With PBEsol, we obtain for PbSi3CGe3 (space group Amm2, no. 38) a density of states within about 0.2 eV of the Fermi energy of 0.274 states/eV per atom.
Calculations on SrLaAgIn (space group F-43m, no. 216) with PBEsol (remark: doubtful) yield a ρ_0λ averaged over transport directions of 15.87 10⁻¹⁶ Ω m².
Calculations on TiNb5In2 (space group I4/mmm, no. 139) with mBEEF yield an atomic volume of 18 Å3/atom.
Calculations on Ag2GaInS4 (space group I-4, no. 82) with PBEsol yield a bulk modulus of 68 GPa.
With LDA, we obtain for TiAg5 (space group P4/mmm, no. 123) (in the unit cell of ZrAg5) a density of states within about 0.2 eV of the Fermi energy of 0.758 states/eV per atom and a largest single-site spin moment (m_max) of 0.000 μ_B.
Calculations on SnSi3 (space group P-3m1, no. 164) (+3% uniaxial deformation along [0001]) with GFN1-xTB (tight binding) yield a ΔE vs. the undeformed cell of 8.496 meV atom⁻¹ and a σ (uniaxial, tension positive) of 3.601 GPa.
With LDA, we obtain for In2SnGeBi2 (space group Pm, no. 6) (remark: doubtful: it includes the strain energy of another functional's geometry) an energy of mixing ΔE_mix (reference states: InSnBi and InGeBi, both in space group I4mm) of 13.25 meV atom⁻¹.
With LAK, we obtain for CdMg3ZnS2Te3 (space group Cm, no. 8) (-2.4% (001) biaxial strain) a calculated minimum direct energy gap of 2.063 eV.
With r2SCAN, we obtain for YScCuAg (space group P4mm, no. 99) a density of states within about 0.2 eV of the Fermi energy of 0.611 states/eV per atom, an average electron speed at the Fermi level of 4.570 10⁵ m/s, an orientationally averaged unscreened plasma frequency of 4.213 eV, an in-plane Drude plasma frequency of 4.653 eV, a ħω_p,c of 3.154 eV and a ρ_0λ averaged over transport directions of 13.91 10⁻¹⁶ Ω m².
Calculations on CaTiZnGa (space group F-43m, no. 216) with MACE-MPA-0 (machine-learned potential) yield an atomic volume of 19 Å3/atom.
Calculations on IrPdGeSi (space group Pmn21, no. 31) with r2SCAN yield an enthalpy of formation of -0.5 eV per atom.
With PBEsol, we obtain for MgCu2SnSeTe3 (space group Cm) an enthalpy of formation of -0.3 eV per atom.
With r2SCAN, we obtain for TiNi2Ga (space group P4/mmm) a room-temperature resistivity of 75 μΩ·cm.
Calculations on Mg2CdZnTe4 (space group P-4m2) (at 1.5 GPa) with HSE06 yield a calculated energy band gap of 2.5 eV.
Calculations on Ba4BiSbO8 (space group Cmmm, no. 65) with evGW0@PBEsol yield a calculated minimum direct energy gap of 3.468 eV.
Calculations on InAsS (space group P21/m, no. 11) with SCAN+rVV10 yield an atomic volume of 22 Å3/atom.